Mn2NiPdCu4 (space group P4/mmm) / r²SCAN / formation energy per atom: -0.13 eV/atom
Ta3Ir3Bi2 (space group R3m) / r2SCAN+rVV10 / V/N: 20.1 Å³ per atom
CaCu3SnTc3O12 (space group Pmmn) / r2SCAN+U, by a search for non-collinear orders / net magnetic moment (non-collinear calculation): 1.02 μB per formula unit
MoN (space group Pm-3m), (211) slab / r²SCAN / surface formation energy: 1.93 J/m^2